Crystal; Symmetry; System; Method; Remark; Result
Sr3Ge6O9N4; P3; -; r²SCAN; -; "theoretical density 4.66 g cm⁻³; energy relative to competing phases 43 meV atom⁻¹; cohesive energy of the solid 5.06 eV per atom"
Na3AgS2; R-3c; (21-31) surface plane; r²SCAN; may be polar; surface formation energy 0.45 J/m^2
MgGa2N2; R-3m; -; strained cells' stresses (r2SCAN); -; longitudinal elastic stiffness given to AMSET 295 GPa
V2Si2O7; P-1; -; HSE06, on the structure from r2SCAN+U, of the electrons alone, at long wavelengths; -; "double refraction 0.126; index of refraction (n) 1.882"